formula, system, method, vacuum work function [eV]
PdAuSn6Sb2, "thin film exposing the (100) face, thickness t ≈ 12 Å (ordered-cell indices), Bi substitution at the outermost Sn sites", r2SCAN, 4.14